Within r2SCAN, the Mössbauer hyperfine parameters of 193Ir in Sc4IrPd2 (space group R-3m) is found to have a quadrupole splitting ΔE_Q of Ir of 0.32 mm/s, an electric field gradient (EFG) V_zz at iridium nuclei of 2.10 ×10²¹ V/m² and a η of the EFG at Ir of 0.00.
Within r2SCAN, the 197Au Mössbauer spectrum of SrAu2Zn3 (space group P6/mmm) is found to have a quadrupole splitting ΔE_Q of Au of -1.35 mm/s, an electric field gradient (EFG) V_zz at gold nuclei of -12.7 ×10²¹ V/m² and a η of the EFG at Au of 0.00.
The Mössbauer hyperfine parameters of 193Ir in Dy3Ir4Ge13 (space group Pm-3n) was studied in r2SCAN, where its quadrupole splitting ΔE_Q of Ir equals 0.89 mm/s, its electric field gradient (EFG) V_zz at iridium nuclei equals 5.76 ×10²¹ V/m² and its η of the EFG at Ir equals 0.00.
The Mössbauer hyperfine parameters of 197Au in Yb3AuIn3Ge2 (space group P-62m) was studied in r2SCAN, where its quadrupole splitting ΔE_Q of Au equals -0.21 mm/s, its electric field gradient (EFG) V_zz at gold nuclei equals -1.99 ×10²¹ V/m² and its η of the EFG at Au equals 0.00.
Within r2SCAN, the Mössbauer hyperfine parameters of 197Au in Ni4AuN (space group C2/c) is found to have a quadrupole splitting ΔE_Q of Au of 0.58 mm/s, an electric field gradient (EFG) V_zz at gold nuclei of 5.43 ×10²¹ V/m² and a η of the EFG at Au of 0.10.
The Mössbauer hyperfine parameters of 193Ir in GdIr3B2 (space group P6/mmm) was studied in r2SCAN, where its quadrupole splitting ΔE_Q of Ir equals 0.90 mm/s, its electric field gradient (EFG) V_zz at iridium nuclei equals 5.76 ×10²¹ V/m² and its η of the EFG at Ir equals 0.23.
The Mössbauer hyperfine parameters of 197Au in Ca4AuIn3 (space group P4/mmm) was studied in r2SCAN, where its quadrupole splitting ΔE_Q of Au equals -0.33 mm/s, its electric field gradient (EFG) V_zz at gold nuclei equals -3.10 ×10²¹ V/m² and its η of the EFG at Au equals 0.00.
The Mössbauer hyperfine parameters of 197Au in Ni2AuSe4 (space group P-1) was studied in r2SCAN, where its quadrupole splitting ΔE_Q of Au equals 3.01 mm/s, its electric field gradient (EFG) V_zz at gold nuclei equals 28.0 ×10²¹ V/m² and its η of the EFG at Au equals 0.32.
The 193Ir Mössbauer spectrum of Ca3Ir2Zn3 (space group Cmcm) was studied in r2SCAN, where its quadrupole splitting ΔE_Q of Ir equals -1.73 mm/s, its electric field gradient (EFG) V_zz at iridium nuclei equals -10.1 ×10²¹ V/m² and its η of the EFG at Ir equals 0.83.
The Mössbauer hyperfine parameters of 193Ir in CaHfZrIr2 (space group I-4m2) was studied in r2SCAN, where its quadrupole splitting ΔE_Q of Ir equals -4.04 mm/s, its electric field gradient (EFG) V_zz at iridium nuclei equals -26.2 ×10²¹ V/m² and its η of the EFG at Ir equals 0.11.
Within r2SCAN, the Mössbauer hyperfine parameters of 193Ir in Ca2NiIrSb2 (space group Ibam) is found to have a quadrupole splitting ΔE_Q of Ir of -1.42 mm/s, an electric field gradient (EFG) V_zz at iridium nuclei of -9.16 ×10²¹ V/m² and a η of the EFG at Ir of 0.23.
Within r2SCAN, the 197Au Mössbauer spectrum of Ba2AuIn3Ga4 (space group P-4m2) is found to have a quadrupole splitting ΔE_Q of Au of -0.73 mm/s, an electric field gradient (EFG) V_zz at gold nuclei of -6.85 ×10²¹ V/m² and a η of the EFG at Au of 0.00.